Relaxed structures from a DFT study of interstitial O near the interface of amorphous Al2O3 on β-Ga2O3(-201)

They can include metastable forms and reference structures, such as a clean host or a free molecule. Learned potentials proposed many of the starting structures, and made any amorphous part.

A periodic cell (Al96Ga120O325, charge -1, net moment 1 μB), relaxed in HSE06:
541
Lattice="10.9108 10.5813 0 -10.2616 10.5813 0 0 0 25.3893" pbc="T T T"
Al 0.45 9.956 0.014
Al 0.785 20.532 0.025
Ga -4.626 8.7 0.097
Ga 5.959 8.702 0.126
Ga 3.662 6.675 0.214
Ga 3.992 17.254 0.208
Ga -0.72 2.268 0.347
Ga -0.395 12.847 0.35
Ga 1.673 4.251 0.442
Ga -2.444 10.742 0.397
Ga 8.152 10.74 0.425
Ga 2.005 14.831 0.442
O 3.359 4.872 0.824
O -5.148 6.956 0.761
O 5.438 6.952 0.775
O 3.691 15.451 0.822
O -2.99 9.094 1.015
O 7.597 9.094 1.038
O 0.977 2.682 1.085
O 0.382 5.529 1.07
O -5.822 9.968 1.097
O 4.757 9.967 1.119
O 1.303 13.264 1.077
O 0.72 16.114 1.068
O -2.205 6.143 1.163
O -0.679 11.058 1.163
O 9.914 11.058 1.179
O -6.382 12.504 1.238
O 4.201 12.503 1.246
O -4.06 14.61 1.159
O 6.525 14.608 1.164
O -1.872 16.73 1.169
O 2.602 7.702 1.297
O -0.108 8.505 1.311
O -8.742 10.436 1.32
O 1.837 10.438 1.317
O -3.618 12.027 1.258
O 6.968 12.025 1.275
O 2.934 18.284 1.29
O 0.224 19.082 1.317
O -1.777 3.391 1.422
O -1.448 13.977 1.421
Ga -4.142 5.9 2.001
Ga -3.82 16.479 2.013
Ga -5.932 14.354 2.079
Ga 4.656 14.354 2.083
Ga 1.028 7.199 2.249
Ga -1.907 8.042 2.172
Ga -7.37 9.288 2.155
Ga 3.206 9.287 2.166
Ga -8.193 12.192 2.23
Ga 2.39 12.194 2.231
Ga 1.36 17.78 2.248
Ga -1.578 18.616 2.182
Ga -5.195 11.384 2.41
Ga 5.387 11.382 2.421
Ga -1.213 4.955 2.473
Ga -2.998 13.489 2.475
Ga 7.588 13.489 2.483
Ga -0.89 15.537 2.478
Ga 0.247 10.119 2.618
Ga 0.577 20.697 2.626
O 4.928 5.32 3.116
O -3.479 7.376 3.131
O 7.107 7.371 3.144
O 5.256 15.907 3.111
O 2.756 3.22 3.156
O 3.076 13.806 3.155
O -0.699 6.723 3.26
O -6.948 10.975 3.295
O 3.63 10.977 3.303
O -4.76 13.113 3.336
O 5.822 13.114 3.34
O -0.373 17.302 3.265
O -2.921 4.642 3.363
O 2.067 6.036 3.432
O -6.302 8.195 3.413
O 4.281 8.191 3.423
O 1.473 8.842 3.412
O -1.342 9.464 3.439
O 9.249 9.458 3.448
O -2.6 15.224 3.364
O 2.394 16.619 3.43
O 1.803 19.419 3.412
O 0.618 1.085 3.481
O -4.136 10.263 3.507
O 6.447 10.26 3.518
O 0.934 11.671 3.474
O -0.069 3.936 3.57
O -1.944 12.355 3.601
O 8.644 12.352 3.604
O 0.255 14.519 3.571
Ga 3.777 6.5 3.959
Ga -4.603 8.543 4.008
Ga 5.98 8.539 4.017
Ga 4.105 17.086 3.952
Ga -0.583 2.271 4.146
Ga 1.654 4.363 4.069
Ga 1.977 14.948 4.07
Ga -2.475 10.693 4.156
Ga 8.113 10.688 4.155
Ga -0.262 12.856 4.151
Ga -0.823 6.873 5.134
Ga -0.502 17.453 5.138
Ga -3.018 4.758 5.211
Ga -7.06 11.092 5.155
Ga 3.52 11.093 5.162
Ga -4.877 13.221 5.197
Ga 5.707 13.22 5.2
Ga -2.696 15.341 5.215
Ga 1.383 8.948 5.254
Ga 1.711 19.526 5.252
O -1.313 5.198 5.724
O 0.859 7.268 5.736
O -7.512 9.421 5.741
O 3.072 9.421 5.748
O -5.36 11.532 5.713
O 5.222 11.531 5.716
O 7.404 13.654 5.75
O -0.991 15.779 5.728
O 1.181 17.85 5.738
O -3.182 13.655 5.753
O 1.507 4.474 5.936
O 3.677 6.59 5.868
O -4.716 8.697 5.891
O 5.868 8.692 5.902
O 1.825 15.061 5.935
O 4 17.177 5.86
O -0.704 2.379 5.996
O -4.167 5.948 5.953
O -1.968 8.046 5.951
O 0.211 10.158 5.992
O -2.573 10.834 5.998
O 8.017 10.827 5.996
O -8.185 12.28 5.978
O 2.39 12.285 5.976
O -0.387 12.966 6
O -6.024 14.408 5.96
O 4.556 14.41 5.952
O -3.843 16.526 5.966
O -1.646 18.62 5.962
O 0.54 20.732 5.995
Ga -6.481 8.342 6.938
Ga 4.105 8.336 6.946
Ga 5.182 15.956 6.943
Ga 0.511 1.123 6.989
Ga 2.691 3.24 6.984
Ga -0.288 4.131 6.987
Ga 4.862 5.367 6.961
Ga 1.909 6.22 6.959
Ga -3.527 7.482 6.954
Ga 7.059 7.474 6.972
Ga -1.351 9.582 6.99
Ga 9.237 9.576 6.991
Ga -4.327 10.479 6.979
Ga 6.259 10.47 6.973
Ga 0.827 11.711 6.993
Ga -2.156 12.604 7.025
Ga 8.436 12.597 7.014
Ga 3.005 13.826 6.978
Ga 0.028 14.716 6.996
Ga 2.228 16.805 6.959
O 2.528 7.773 7.944
O 2.852 18.356 7.943
O 0.926 2.89 7.996
O -1.852 3.565 8
O 3.112 5.011 7.999
O 0.353 5.651 7.99
O -5.304 7.116 7.972
O 5.28 7.108 7.989
O -3.125 9.222 7.987
O 7.462 9.22 7.99
O -5.871 9.886 7.964
O 4.715 9.883 7.969
O 9.643 11.349 8.004
O -0.948 11.357 8.011
O -3.719 12.025 8.007
O 6.869 12.019 7.992
O 1.242 13.479 8.001
O -1.53 14.149 8.015
O 3.433 15.599 7.988
O 0.675 16.236 8.001
O -2.492 6.412 8.207
O -0.306 8.508 8.21
O -8.711 10.629 8.216
O 1.87 10.633 8.214
O -6.527 12.759 8.221
O 4.051 12.76 8.204
O -4.358 14.885 8.231
O 6.225 14.89 8.206
O -2.168 16.984 8.225
O 0.014 19.088 8.224
Ga -3.003 4.752 8.795
Ga -0.8 6.836 8.785
Ga 1.387 8.949 8.77
Ga -7.016 11.074 8.766
Ga 3.566 11.077 8.755
Ga -4.853 13.218 8.824
Ga 5.731 13.218 8.783
Ga -2.678 15.327 8.834
Ga -0.48 17.417 8.804
Ga 1.712 19.529 8.774
Ga -5.397 7.229 9.843
Ga 0.806 3.012 9.859
Ga 3.001 5.117 9.877
Ga 5.194 7.202 9.867
Ga -3.223 9.345 9.855
Ga 7.357 9.344 9.855
Ga -1.066 11.483 9.874
Ga 9.528 11.468 9.865
Ga 1.113 13.612 9.866
Ga 3.312 15.713 9.861
O 0.319 1.324 10.393
O 2.505 3.434 10.409
O -3.705 7.661 10.407
O 6.885 7.663 10.404
O -1.525 9.782 10.389
O 9.05 9.783 10.408
O 0.638 11.92 10.399
O 2.823 14.029 10.395
O 5.009 16.143 10.418
O 4.689 5.538 10.453
O -0.35 4.205 10.636
O -0.893 6.96 10.646
O -6.567 8.409 10.611
O 4.024 8.376 10.649
O 1.281 9.06 10.624
O 6.193 10.545 10.611
O -4.385 10.551 10.604
O -7.13 11.183 10.622
O 3.458 11.183 10.613
O 8.367 12.668 10.626
O 5.622 13.33 10.641
O 1.592 19.639 10.632
O -3.096 4.87 10.658
O 1.846 6.301 10.674
O -2.22 12.683 10.655
O -4.963 13.336 10.691
O -0.039 14.796 10.662
O -2.77 15.45 10.695
O 2.163 16.893 10.676
O -0.582 17.544 10.672
Ga -0.48 8.711 11.646
Ga 4.65 9.948 11.618
Ga -5.927 9.952 11.611
Ga -8.899 10.828 11.622
Ga 1.694 10.831 11.612
Ga 6.808 12.089 11.641
Ga -1.914 3.633 11.653
Ga 0.275 5.732 11.686
Ga -2.676 6.599 11.701
Ga 2.468 7.822 11.684
Ga -3.77 12.09 11.672
Ga -6.726 12.972 11.69
Ga 3.866 12.972 11.653
Ga -1.606 14.227 11.705
Ga 6.029 15.09 11.699
Ga 0.59 16.323 11.707
Ga -2.361 17.194 11.713
Ga 2.797 18.425 11.664
Ga -0.17 19.293 11.672
Ga -4.57 15.086 11.796
O -2.035 8.141 12.634
O 0.139 10.265 12.602
O -8.282 12.36 12.621
O 2.317 12.369 12.612
O -3.946 16.681 12.646
O 0.446 20.847 12.614
O -4.251 6.045 12.679
O -7.702 9.575 12.659
O 2.898 9.581 12.658
O -5.52 11.705 12.701
O 5.059 11.742 12.701
O 7.241 13.858 12.714
O -6.173 14.519 12.717
O 4.456 14.523 12.652
O -1.735 18.745 12.658
O -0.87 2.539 12.804
O -1.449 5.391 12.76
O 0.714 7.52 12.766
O -4.886 8.872 12.818
O 5.678 8.889 12.839
O -2.694 10.961 12.773
O 7.844 11.002 12.828
O -0.543 13.14 12.848
O -3.338 13.868 12.81
O -1.144 15.97 12.811
O 1.013 18.094 12.794
O 1.299 4.651 12.879
O 1.637 15.239 12.861
O 3.444 6.782 13.024
O 3.809 17.402 12.951
Ga -1.026 11.452 13.336
Ga 9.539 11.453 13.343
Ga 0.813 2.966 13.378
Ga -3.199 9.309 13.385
Ga 7.359 9.331 13.418
Ga 1.159 13.557 13.378
Ga -5.401 7.235 13.478
Ga 5.154 7.242 13.479
Ga 3.304 15.711 13.464
Ga 2.926 5.108 13.591
Al -7.78 9.677 14.427
Al 2.834 9.717 14.422
Al -5.536 11.69 14.502
Al 5.005 11.798 14.504
Al 7.196 13.958 14.517
Al -1.427 5.458 14.601
Al 0.601 7.636 14.579
Al -1.124 16.037 14.644
Al 0.886 18.199 14.612
Al -3.401 13.94 14.684
O -3.832 12.131 14.846
O -6.118 10.076 14.922
O 4.476 10.165 14.939
O -2.056 3.828 14.988
O 6.629 12.328 14.979
O -4.618 15.347 14.954
O 0.213 5.981 15.08
O 2.208 8.226 15.143
O -8.943 10.78 15.126
O 1.669 10.802 15.129
O 0.52 16.535 15.131
O 0.735 2.835 15.193
O -3.285 9.416 15.223
O -1.128 11.511 15.169
O 9.413 11.533 15.176
O 1.097 13.451 15.197
O -1.696 14.407 15.173
O 6.018 15.115 15.24
O 2.495 18.781 15.165
O -2.538 6.649 15.311
O -5.224 7.332 15.315
O 5.335 7.433 15.31
O 7.277 9.485 15.258
O -6.669 12.84 15.284
O 3.223 15.609 15.268
O -2.237 17.255 15.335
O 2.79 4.874 15.436
O -0.551 8.734 15.362
O 3.882 12.895 15.363
O -0.262 19.323 15.41
Al -8.368 12.254 15.936
Al -5.981 14.452 15.894
Al -3.848 16.713 15.933
Al -4.094 6.07 15.988
Al 2.221 12.266 15.994
Al -2.87 11.114 16.051
Al 7.644 11.253 16.108
Al 4.427 14.482 16.13
Al -0.98 2.713 16.168
Al -5.005 9.004 16.161
Al 5.577 9.073 16.161
Al -0.047 10.313 16.165
Al 10.505 10.347 16.185
Al -0.522 13.254 16.227
Al -2.079 8.26 16.412
Al 8.472 8.293 16.433
O -4.182 13.593 16.412
Al 1.221 5.201 16.528
Al 1.734 15.744 16.456
Al 2.367 8.331 16.947
O -0.354 4.249 16.993
O -4.584 10.668 17.02
O 8.292 12.807 17.04
Al 2.671 18.898 16.973
O 0.107 1.37 17.113
O 6.003 10.702 17.073
O 0.518 11.931 17.091
O -1.801 10.096 17.182
O 8.728 10.182 17.233
O -2.055 12.614 17.235
O 0.314 14.721 17.177
O 1.478 6.861 17.327
O -3.831 8.037 17.308
O 6.743 8.046 17.34
O -6.626 9.043 17.252
O 3.974 9.065 17.261
O -3.546 5.228 17.431
O 3.041 14.801 17.45
O -3.342 15.796 17.36
O 1.833 17.373 17.352
O 1.075 9.469 17.451
O -7.629 11.629 17.496
O 2.978 11.619 17.544
O 1.383 20.053 17.45
O -5.813 14.752 17.552
O -1.246 7.212 17.688
O 5.471 14.119 17.692
O -0.954 17.764 17.714
Al -6.138 10.721 17.886
Al 4.455 10.728 17.924
Al -3.135 13.942 17.931
O 1.748 4.366 18.139
Al 7.414 13.997 18.118
Al -9.157 11.037 18.264
Al 1.455 11.011 18.274
Al -2.084 16.527 18.34
Al -2.218 5.879 18.409
Al 0.322 7.498 18.692
Al -2.441 11.245 18.716
Al 4.194 14.724 18.743
Al 0.656 17.998 18.692
Al -0.091 4.127 18.768
Al 3.357 4.337 18.805
Al 8.103 11.1 18.811
Al 0.002 14.713 18.894
O -1.746 14.841 18.894
O -1.97 4.192 18.982
Al -3.902 8.28 19.078
Al 6.595 8.254 19.117
O -3.745 12.629 19.059
O 6.981 12.504 19.181
O -0.004 5.849 19.556
O 2.068 7.98 19.645
O -3.04 9.711 19.622
O -5.909 11.066 19.629
O 0.464 16.337 19.56
O 2.454 18.512 19.616
O -3.046 6.814 19.696
O -5.618 8.366 19.705
O 7.528 9.608 19.698
O 4.713 11.05 19.67
O 4.525 16.175 19.678
O -2.812 17.363 19.712
O 3.982 5.631 19.826
O 4.9 8.36 19.75
O 0.41 2.832 19.898
O -0.307 8.678 19.902
O -9.113 10.773 19.935
O 1.474 10.816 19.949
O 9.43 11.23 19.907
O -1.162 11.354 19.887
O 0.798 13.49 19.868
O 0.051 19.161 19.92
O 3.83 13.547 20.014
O -6.834 13.577 20.003
Al -6.947 7.215 20.112
Al 3.537 7.265 20.233
Al -5.109 12.77 20.238
Al 5.57 12.676 20.28
Al 1.885 3.052 20.836
Al 1.196 9.177 20.835
Al -1.567 9.683 20.817
Al -6.152 9.754 20.764
Al 4.422 9.757 20.811
Al 2.277 13.671 20.822
Al 1.568 19.716 20.82
Al -0.102 1.29 20.882
Al 9.056 9.596 20.855
Al 0.243 11.913 20.886
O 6.143 14.324 20.987
O -4.492 14.366 21.005
Al 0.273 5.831 21.289
Al 5.361 15.909 21.348
Al 0.642 16.411 21.308
Al 4.962 5.346 21.375
Al -2.594 6.527 21.378
Al -2.306 17.077 21.389
O 1.602 4.659 21.675
O -7.658 9.453 21.742
O 1.987 15.256 21.677
O -6.49 6.896 21.802
O 2.905 9.464 21.762
O -1.041 15.83 21.827
O -1.375 5.264 21.874
O 4.065 6.941 21.9
O -1.958 8.08 21.898
O -0.002 10.296 21.902
O -4.883 12.105 21.935
O -1.625 18.606 21.908
O 0.334 20.823 21.914
O 1.552 1.813 21.977
O 0.876 7.325 21.993
O 5.743 12.079 21.981
O 1.896 12.435 21.959
O 1.229 17.904 22.003
O -4.175 6.279 22.058
O 6.376 6.28 22.078
O -5.046 9.364 22.075
O 5.524 9.36 22.116
O -0.773 12.829 22.244
O -1.121 2.207 22.255
O 8.141 10.516 22.349
O -2.458 10.595 22.306
Al -4.12 10.71 22.725
O 4.249 4.447 22.804
Al -5.099 7.685 22.803
Al 5.478 7.683 22.85
Al 6.486 10.675 22.769
Al 5.928 13.739 22.769
Al -4.683 13.755 22.754
O 4.614 15.019 22.774
Al -1.71 3.748 22.899
Al -1.39 14.344 22.906
Al 2.597 4.775 23.166
Al 9.591 11.225 23.211
Al -1.008 11.256 23.197
Al 2.97 15.362 23.17
O -3.404 3.711 23.508
Al -7.48 9.432 23.532
O -3.088 14.304 23.496
Al -1.97 8.323 23.643
Al 3.099 9.431 23.555
Al -1.641 18.907 23.648
Al 1.723 1.73 23.689
Al 0.959 7.386 23.719
Al 2.051 12.324 23.677
Al 1.301 17.972 23.728
O -3.673 7.99 23.975
O 6.918 7.996 23.996
O -7.215 11.128 24.106
O 3.367 11.134 24.108
O 2.027 3.422 24.156
O 2.168 6.15 24.222
O -0.74 7.067 24.238
O -6.314 8.192 24.177
O 4.267 8.205 24.228
O 2.374 14.013 24.153
O 2.525 16.738 24.217
O -0.4 17.649 24.236
O 1.515 8.967 24.251
O 1.857 19.551 24.256
O 0.228 1.036 24.371
O -0.856 4.158 24.42
O 9.419 9.737 24.411
O -1.182 9.753 24.384
O 0.553 11.629 24.357
O -5.002 13.013 24.399
O 5.584 13.015 24.414
O -0.532 14.761 24.413
O -4.392 10.526 24.487
O 6.189 10.522 24.52
O -2.01 12.278 24.68
O 8.571 12.26 24.695
Al -5.777 11.567 25.14
Al -3.456 13.475 25.137
Al 4.804 11.571 25.15
Al 7.137 13.467 25.151
Al -1.015 5.678 25.29
Al -0.681 16.27 25.297
